Simulation summary

B1 F4 Li1 (P63)
functional: r2SCAN+rVV10
theoretical density: 1.75 g/cm3
E_hull (compound itself excluded from the hull): 38 meV atom⁻¹
cohesive energy (E_coh): 5.08 eV atom⁻¹
lab value: B1 F4 Li1 (orthorhombic): density 1.967 g/cm³